First-principles data

crystal  space group  functional  distance to the next valence band [eV]
C6HF3N4  P2_12_12_1  r2SCAN+rVV10  0.00
NbTaCu6Se8  F-43m  DFT (r2SCAN)  0.00
Ru(CO)3(BF4)2·3H2O  R-3  r2SCAN+rVV10  0.00
C10H12N4O2SZn  P-1  r2SCAN+rVV10  0.07
HfCaO3  I4/mcm  DFT (r2SCAN)  0.00
CeNI  P4/nmm  r2SCAN+rVV10  0.00
AuKCl2  R-3m  r2SCAN+rVV10  0.30
Tl4HoTm3S8  R-3m  r2SCAN+rVV10  0.85
ReClF3  P-1  r2SCAN+rVV10  0.10
RbSb4F13  I4/m  r2SCAN+rVV10  0.01
Ag3Cl2F  I4/mmm  DFT (r2SCAN)  0.01
Na2PSeS2  C2/m  DFT (r2SCAN)  0.07
Sn4InAs5  R3m  r2SCAN+rVV10  0.19
C10H14O5  P-1  r2SCAN+rVV10  0.00
ThBa2P2N6  R-3m  DFT (r2SCAN)  0.34
aktashite (Hg3Cu6As4S12)  -  DFT (r2SCAN)  0.00
Na2FrF3  I4/mmm  DFT (r2SCAN)  0.00
InKSiSe2S  C2/m  r2SCAN+rVV10  0.16
C14H15NO3  P2_1  r2SCAN+rVV10  0.06
AcO2H2Cl  P2_1/m  DFT (r2SCAN)  0.07
MoNa2O2F4  P2_1/c  DFT (r2SCAN)  0.00
CuN2H6Br  C2/c  r2SCAN+rVV10  1.10
GaSr2SbS5  Cmc2_1  DFT (r2SCAN)  0.09
Na2GeAs2  Ibam  r2SCAN+rVV10  0.31